First-principles data

According to r2SCAN+rVV10, the (210) surface of Rb3SbTe4 (Pnma) (remark: perhaps lowered by a distortion) has a surface energy γ of 0.27 J/m². At the r2SCAN meta-GGA level, the (011) surface of GaTi2TaO8 (Pc) shows a surface energy γ of 1.33 J/m². At the r2SCAN meta-GGA level, the (100) surface of GaAl2V3O12 (I-4) shows a surface energy γ of 0.77 J/m². At the r2SCAN meta-GGA level, the (0001) facet of trigonal BaNi9 intermetallic (P-3, no. 147) shows a surface energy γ of 0.28 J/m². At the r2SCAN+rVV10 level, the (02-21) surface of Na2Sn3S4 (R-3m) (remark: perhaps lowered by a distortion) shows a surface energy γ of 0.22 J/m². According to r2SCAN+rVV10, the (010) surface of Na4MgWO6 (C2) (remark: may be polar) has a surface energy γ of 1.19 J/m². According to r2SCAN meta-GGA, the (301) facet of tetragonal niobium iron silicide (NbFe4Si2) (P42/mnm, no. 136) has a surface energy γ of 2.08 J/m². At the r2SCAN meta-GGA level, the (21-31) surface of ZrNiAsH (P-6m2) (no spin) shows a surface energy γ of 1.16 J/m².